r²SCAN gives a (001) slab of wadsleyite (Mg2SiO4) [Imma] a surface energy of 1.53 J/m².